Calculated properties

| Crystal | Case | Method | Remark | Domain-wall energy per unit length (negative when stripes are favoured) [meV/Å] | Domain wall thickness from the maximum gradient between adjacent rows [Å] | Maximum polar displacement between domain walls normalized to the single-domain value |
|---|---|---|---|---|---|---|
| uncharged 180° domain wall in an SnS-type monolayer of Ge2SSe (Ge and S above, Ge and Se below) | started between two rows, two walls per 10 cells | r2SCAN+rVV10 | not checked against measurements; the wall may be at a saddle, and functionals differ widely | 173.53 | 3.2 | 1.04 |